{"compound": "OH-terminated α-cristobalite SiO2(101), 4.9 single SiOH/nm²", "system": "reaction O-Sn(NMe2)3* + OH → O-Sn(NMe2)2(OH)* + NMe2 (ligand's substitution by a radical; following O-H* + Sn(NMe2)4 → O-Sn(NMe2)3* + HNMe2; the grafted Sn is bonded to one O of the surface), 1.63 nm² surface cell", "method": "r²SCAN+rVV10", "remark": "not checked against measurements; an electron probably moves on adsorption; the saddle may be that of another motion; the surface has already gained unpaired spins", "barrier height referenced to the adsorbed state [eV]": 0.34, "overall activation energy, largest rise from any state to a later one, with desorption included [eV]": 0.87}
{"compound": "clean silicon (001) surface with a 2×1 reconstruction", "system": "reaction SiH2Cl2(g) → SiHCl2* + H* (dissociative adsorption) at neighbouring atoms of two dimers in one row (bare Si and bare Si), 2.36 nm² surface cell", "method": "r²SCAN+rVV10", "remark": "this method missed its lab check on barriers; the path was followed in a higher electronic state", "barrier height referenced to the adsorbed state [eV]": 0.29, "energy of the transition state above the separated reactants [eV]": -0.13, "backward reaction barrier [eV]": 2.13, "overall barrier height, largest energy difference between any state and a later, higher one [eV]": 0.29}
{"compound": "Si0.5Ge0.5(100)-(2×1), with one H on each dimer atom", "system": "etch step (*Si)2SiF2 + HF(g) + H2O(g) → (*Si)SiF3 + *SiH + H2O(g) (HF breaking the Si-Si back bond, with H2O as the proton's relay; once the site has reacted with 1 HF), at the Si that starts bonded to F at 1.60, F at 1.61, Si at 2.34 and Si at 2.35 Å, whose 2.35 Å bond breaks, 1.22 nm² cell", "method": "HSE06-D3(BJ)//r²SCAN+rVV10 with a ωB97M-V cluster correction", "remark": "r2SCAN+rVV10 missed its lab check on barriers; one random arrangement of the alloy", "E_act (adsorbed reactants → TS) [eV]": 1.41, "ΔETS vs. isolated reactants [eV]": 0.65, "reverse activation energy relative to the adsorbed products [eV]": 2.09}
{"compound": "amorphous Si3N4, surface groups: 4.3 NH2/nm² + 4.3 NH/nm²", "system": "reaction N-H* + Hf(NMe2)4 → N-Hf(NMe2)3* + HNMe2 (Hf(NMe2)4 = tetrakis(dimethylamido)hafnium), 1.16 nm² supercell", "method": "r²SCAN+rVV10", "remark": "this method missed its lab check on barriers; crowded by its periodic images; its edge-sharing tetrahedra may be unusually reactive; one patch of a glass that a learned potential made; the adsorbed molecule has a nearly broken bond; the slab has a lower form", "surface reaction barrier starting from the adsorbed state [eV]": 0.34}